DFT results

GGA-PBEsol gives Al4ZrTi2O12 in R-3 (ε_[11-20] = +1.5%, uniaxial) a hole effective mass (harmonic mean over directions) of 1.337 m_e, a strain-induced change in total energy of 1.968 meV per atom and a uniaxial stress σ (positive in tension) of 4.370 GPa.
GAM predicts that ordered In0.4Ga0.6P0.8Sb0.2 in Cm (ε_[010] = -1.2%, uniaxial) has a hole effective mass (harmonic mean over directions) of 0.186 m_e.
r²SCAN gives Rb2PbSe2 in Ibam a hole effective mass (harmonic mean over directions) of 2.464 m_e.
r²SCAN predicts that Rb2NaBi in P6_3/mmc has a hole effective mass (harmonic mean over directions) of 0.661 m_e, a modulus of rigidity (Hill average) of 7.83 GPa, a modulus of elasticity (Hill average) of 19.37 GPa, an elastic stiffness c11 of 25.57 GPa and an elastic stiffness c12 of 7.92 GPa.